r²SCAN gives Zr₄CuZn (P4/mmm) a principal component of the electric field gradient at the copper site of -3.22 ×10²¹ V/m², a (Vxx − Vyy)/Vzz at the Cu site of 0.00, an abs(CQ) for Cu of 17.1 MHz, a Cu NQR frequency ν_NQR (highest line) of 8.56 MHz, a principal component of the electric field gradient at the zinc site of -0.82 ×10²¹ V/m² and a (Vxx − Vyy)/Vzz at the Zn site of 0.00. r2SCAN+rVV10 gives C₁₆H₁₆N₄OS (P-1) a principal component of the electric field gradient at the oxygen site of 17.1 ×10²¹ V/m², a (Vxx − Vyy)/Vzz at the O site of 0.72, an abs(CQ) for O of 10.6 MHz, an O NQR frequency ν_NQR (highest line) of 2.94 MHz, a principal component of the electric field gradient at the sulfur site of 21.3 ×10²¹ V/m² and a (Vxx − Vyy)/Vzz at the S site of 0.61. r²SCAN predicts that Ni₂Cu₃Zn₂ (P-1) has a principal component of the electric field gradient at the nickel site of -0.83 ×10²¹ V/m², a (Vxx − Vyy)/Vzz at the Ni site of 0.76, an abs(CQ) for Ni of 3.26 MHz, a Ni NQR frequency ν_NQR (highest line) of 1.78 MHz, a principal component of the electric field gradient at the zinc site of -0.89 ×10²¹ V/m² and a (Vxx − Vyy)/Vzz at the Zn site of 0.70. r²SCAN predicts that NbNi6Ga (P-6m2) has a principal component of the electric field gradient at the niobium site of -2.82 ×10²¹ V/m², a (Vxx − Vyy)/Vzz at the Nb site of 0.00, an abs(CQ) for Nb of 21.8 MHz, a Nb NQR frequency ν_NQR (highest line) of 3.63 MHz, a principal component of the electric field gradient at the gallium site of -0.59 ×10²¹ V/m² and a (Vxx − Vyy)/Vzz at the Ga site of 0.00.